First-principles data

1. gaseous Ta(NEt)(NH2)3: PBE0-D3(BJ) shortest Ta-N distance (centre to ligand) 1.762 Å, longest Ta-N distance (centre to ligand) 1.991 Å, intrinsic atomic orbital charge on the central Ta 1.47 e, Bader charge on the central Ta 2.61 e
2. gaseous PH2(tBu), name: (tert-butyl)phosphine: ωB97M-V//ωB97X-D3(BJ) P 3p share of the orbital emptied by vertical ionization 68 %, C 2p share of the orbital emptied by vertical ionization 13 %, P 3s share of the orbital emptied by vertical ionization 10 %, H 1s share of the orbital emptied by vertical ionization 7 %, root-mean-square radius of the orbital emptied by vertical ionization 1.7 Å
3. gas-phase reaction MoO2F2 + NH3 → MoO2F(NH2) + HF: r²SCAN-D4//PBE0-D3(BJ) (remark: not checked against measurements) reaction enthalpy at 298 K 47.7 kJ/mol
4. C2/m β-Ga2O3 as a free-standing (-201) film of 2 cation layers, indices defined for lattice constants 12.2, 3.0, 5.8 Å, nothing adsorbed: PBEsol on r²SCAN+rVV10 geometries (remark: not checked against measurements; the film left that phase as it relaxed, and what it became depends on the search) excess energy per surface area (mean of both faces, relative to the crystal) 0.718 J/m², energy relative to the bulk β (C2/m) phase 502.5 meV per cation, magnitude of the difference between its faces' vacuum levels 1.17 eV